With hybrid DFT (HSE06), we obtain for RbLuCdTe$_{3}$ [Cmcm, No. 63] an ω$_{max}$(Γ) in HSE06 without LO-TO splitting of 169 cm⁻¹, a HSE06 differential Raman cross section per unit volume of the most intense peak above 50 cm⁻¹ of 661.7 10⁻⁹ per cm and steradian, a total Raman scattering efficiency above 50 cm⁻¹ (HSE06, LO modes excluded) of 1691.1 10⁻⁹ per cm and steradian, an integrated intensity of the strongest Raman mode normalized to the total spectral area, calculated with HSE06 of 39 % and a wavenumber of the most intense Raman band calculated with HSE06 of 127 cm⁻¹.
With hybrid DFT (HSE06), we obtain for BaSrLaBiO$_{6}$ [P$\bar{1}$, No. 2] an ω$_{max}$(Γ) in HSE06 without LO-TO splitting of 652 cm⁻¹, a HSE06 integrated intensity of the strongest infrared band of 997 km/mol per formula unit, a summed intensity of all IR-active modes per unit volume with the HSE06 hybrid functional of 50.78 km/mol per Å³ and a fraction of the total IR intensity in the strongest line (HSE06) of 12 %.
With hybrid DFT (HSE06), we obtain for MgMnSiO4 [Pnma] an ω$_{max}$(Γ) in HSE06 without LO-TO splitting of 979 cm⁻¹, a HSE06 integrated intensity of the strongest infrared band of 741 km/mol per formula unit, a summed intensity of all IR-active modes per unit volume with the HSE06 hybrid functional of 56.28 km/mol per Å³, a fraction of the total IR intensity in the strongest line (HSE06) of 17 % and a frequency ω of the mode with the highest IR intensity at the HSE06 level of 871 cm⁻¹.
With hybrid DFT (HSE06), we obtain for popovite (Cu$_{5}$O$_{2}$(AsO$_{4}$)$_{2}$) an ω$_{max}$(Γ) in HSE06 without LO-TO splitting of 870 cm⁻¹, a HSE06 differential Raman cross section per unit volume of the most intense peak above 50 cm⁻¹ of 157.6 10⁻⁹ per cm and steradian, a total Raman scattering efficiency above 50 cm⁻¹ (HSE06, LO modes excluded) of 819.9 10⁻⁹ per cm and steradian and an integrated intensity of the strongest Raman mode normalized to the total spectral area, calculated with HSE06 of 19 %.
Calculations on CaPbTi2O6 [Pmc21] with hybrid DFT (HSE06) yield an ω$_{max}$(Γ) in HSE06 without LO-TO splitting of 844 cm⁻¹, a HSE06 integrated intensity of the strongest infrared band of 3528 km/mol per formula unit, a summed intensity of all IR-active modes per unit volume with the HSE06 hybrid functional of 144.38 km/mol per Å³, a fraction of the total IR intensity in the strongest line (HSE06) of 21 % and a frequency ω of the mode with the highest IR intensity at the HSE06 level of 144 cm⁻¹.
Calculations on Ca2Ni3O8 [C2/m] with hybrid DFT (HSE06) yield an ω$_{max}$(Γ) in HSE06 without LO-TO splitting of 702 cm⁻¹, a HSE06 integrated intensity of the strongest infrared band of 2362 km/mol per formula unit, a summed intensity of all IR-active modes per unit volume with the HSE06 hybrid functional of 61.51 km/mol per Å³, a fraction of the total IR intensity in the strongest line (HSE06) of 27 % and a frequency ω of the mode with the highest IR intensity at the HSE06 level of 556 cm⁻¹.
With hybrid DFT (HSE06), we obtain for CrTi$_{2}$O$_{5}$ [P$\bar{1}$, No. 2] an ω$_{max}$(Γ) in HSE06 without LO-TO splitting of 788 cm⁻¹, a HSE06 integrated intensity of the strongest infrared band of 1598 km/mol per formula unit, a summed intensity of all IR-active modes per unit volume with the HSE06 hybrid functional of 115.71 km/mol per Å³, a fraction of the total IR intensity in the strongest line (HSE06) of 17 % and a frequency ω of the mode with the highest IR intensity at the HSE06 level of 482 cm⁻¹.
Calculations on Sb4S3 [Pnma] with HSE06+D3 yield an ω$_{max}$(Γ) in HSE06 without LO-TO splitting of 350 cm⁻¹, a HSE06 differential Raman cross section per unit volume of the most intense peak above 50 cm⁻¹ of 26906.8 10⁻⁹ per cm and steradian, an integrated intensity of the strongest Raman mode normalized to the total spectral area, calculated with HSE06 of 30 %, a total Raman scattering efficiency above 50 cm⁻¹ (HSE06, LO modes excluded) of 89002.1 10⁻⁹ per cm and steradian and a wavenumber of the most intense Raman band calculated with HSE06 of 194 cm⁻¹.